Simulation summary

[GGA-PBEsol] In4PAs2Sb (I-42m): bulk modulus = 54 GPa
[GGA-PBEsol] Al4AsSb3 (Cm), -1.5% biaxial strain in the (010) plane: lattice constant a = 13.96 Å, lattice constant b = 4.325 Å, lattice constant c = 7.291 Å, density = 4.201 g/cm³, mean distance to the nearest neighbour = 2.549 Å, shortest distance from Al to its first shell of neighbours = 2.451 Å
[WC] Pt2GaSb (Pmn2_1), (001) biaxial strain, ε_∥ = +2.4%, ε_⊥ = 0: density of states within about 0.2 eV of the Fermi level = 0.290 states/eV per atom, energy relative to the unstrained cell = 20.39 meV/atom, mean in-plane stress, positive in tension = 7.074 GPa
[DFT-LDA] W2S3Te (Pmc2_1): calculated band gap = 0.69 eV
[PBE+D3(BJ)] Ge5SiN8 (Pm) (remark: doubtful): hole mass (harmonic mean over directions) = 7.179 m_e
[r2SCAN+D3(BJ)] Ga2NP (P-6m2): volume = 17.5 Å³ per atom
[GGA-PBEsol] CeLaFe2Si2 (P4mm): lattice constant a = 4.018 Å, lattice constant c = 6.819 Å, density = 6.740 g/cm³, mean distance to the nearest neighbour = 2.511 Å
[GGA-PBE] cubic indium mononitride, -0.8% biaxial strain parallel to (001): lowest optical phonon at the zone centre (negative if imaginary) = 436.6 cm⁻¹